{"formula": "the reaction cyclo[CCH2CHCHCCHCHCH]* + O* → cyclo[CCHCHCHCCHCHCH]* + OH* on Rh(100)", "xc": "harmonic transition-state theory on rev-vdW-DF2", "remark": "this method missed its lab check on barriers", "log₁₀(k1/s⁻¹), forward step, per site with θ = 1 for each adsorbed reactant, T = 200 °C": 4.1, "log₁₀(k1/s⁻¹), forward step, per site with θ = 1 for each adsorbed reactant, T = 300 °C": 5.7, "log₁₀(k1/s⁻¹), forward step, per site with θ = 1 for each adsorbed reactant, T = 400 °C": 6.8, "base-10 logarithm of the per-site reverse rate constant in s⁻¹ at 300 °C and unit coverages": 4.3}
{"formula": "Ir(acac)3(ads) → Ir(CH₃C(O)CC(CH₃)O)(acac)2(ads) + H(ads) on B-precovered Ir(111) (23.0 B/nm²)", "case": "1.61 nm² cell, acac: acetylacetonate", "xc": "harmonic transition-state theory on optB88-vdW//rev-vdW-DF2", "remark": "the same calculation in rev-vdW-DF2 missed its lab check on clean surfaces' barriers; the layer has a lower arrangement that the search missed; the barrier may be too high, as the path starts above the reactants' lowest state; the search may have missed a lower arrangement of the layer; may be too fast, as any rise to the separated fragments isn't counted", "log10 of the forward rate constant in s⁻¹ at 200 °C": -3.7, "log10 of the forward rate constant in s⁻¹ at 300 °C": -1.0, "log10 of the forward rate constant in s⁻¹ at 400 °C": 0.9, "log10 of the reactive sticking coefficient at 300 °C": -2.8}
{"formula": "the reaction MoO2Cl2* → MoOCl2* + O* on Mo(321) precovered with 7.2 CO per nm²", "case": "1.11 nm² cell", "xc": "harmonic transition-state theory on rev-vdW-DF2", "remark": "this method missed its lab check on clean surfaces' barriers; the layer rearranges into a higher form than its reference, and a lower one may exist; it may split as it lands; may be too fast, as any rise to the separated fragments isn't counted", "log10 of the forward rate constant in s⁻¹ at 200 °C": 8.2, "log10 of the forward rate constant in s⁻¹ at 300 °C": 9.0, "log10 of the forward rate constant in s⁻¹ at 400 °C": 9.6}
{"formula": "reaction Ru(cymene)(tmm)* → Ru(cyclo[C(CH(CH3)2)CHCHC(CH2)CHCH])(tmm)* + H* on Ru(0001) precovered with 7.5 O per nm²", "case": "1.59 nm² cell, cymene: p-cymene, tmm: trimethylenemethane", "xc": "harmonic transition-state theory on rev-vdW-DF2", "remark": "this method missed its lab check on clean surfaces' barriers; the barrier may be too high, as the path starts above the reactants' lowest state; may be too fast, as any rise to the separated fragments isn't counted", "log10 of the forward rate constant in s⁻¹ at 200 °C": 5.6, "log10 of the forward rate constant in s⁻¹ at 300 °C": 6.7, "log10 of the forward rate constant in s⁻¹ at 400 °C": 7.5}